* Y₂Pt₁₀Cd₃Ga in Amm2: PET-OMat-S (machine-learned potential) B_0 155 GPa
* Pd₂AuAl in P4/mmm: PET-OMAD-S (machine-learned potential) B_0 168 GPa
* MnFe₄Co₂Pd in P4₂/mmc: MACE-MPA-0 (machine-learned potential) B_0 168 GPa
* CO2 in P42/mnm, at 1.5 GPa: r2SCAN+D3(BJ) B_0 19 GPa [experimental value: CO2 (I, Pa-3) at ambient pressure: bulk modulus 6.1 GPa]
* SnPb₂Se₃ in P3̄m1: LDA B_0 59 GPa
* AgCo₃Al₄ in P4/mmm: MACE-MPA-0 (machine-learned potential) B_0 156 GPa
* CoPtNi₄ in Pm: EAM (force field) B_0 192 GPa
* MgSc₂Se₂S₂ in C2: GGA-PBEsol B_0 24 GPa
* Ti₂AlO in P6₃/mmc: HSE B_0 174 GPa
* Zr₂FeSi₃ in P6₃/mmc: GGA-PBEsol B_0 178 GPa
* ZrPd₇ in Fm3̄m, external pressure of 3 GPa: GGA-PBEsol B_0 214 GPa
* MgPb₃SnTe₅ in R3̄m, R3m atomic arrangement with 14% mixed pairs: MACE-MPA-0 (machine-learned potential) B_0 39 GPa
* MoRu₅CoAl₅ in I4̄m2: PET-OMat-S (machine-learned potential) B_0 210 GPa
* Au2Bi3 in P63/mmc: GGA-PBEsol B_0 81 GPa
* Ag₄Al₅ in P1̄: EAM (force field) B_0 105 GPa
* SrRh₂Se₆ in P3̄1m: r²SCAN B_0 75 GPa
* rutile (TiO₂): GGA-PBEsol B_0 227 GPa [experimental value: bulk modulus 209 GPa (rutile, from high-pressure experiments)]
* RaNiCl6 in R-3m: r²SCAN B_0 27 GPa
* Nb4Al3Mo2 in P-3m1: r²SCAN B_0 177 GPa
* Lu2Ni8ZnAu in P-4m2: PET-OMat-S (machine-learned potential) B_0 148 GPa
* K2Li2HfSe4 in C2/m: HISS B_0 34 GPa
* TaW₄Ru₄ in I4/mmm: r²SCAN B_0 289 GPa
* Pd₆Pt in C2/m, cell parameters taken from Rh₆Pt: r²SCAN B_0 286 GPa
* MnMoP2 in P63/mmc: GGA-PBEsol B_0 205 GPa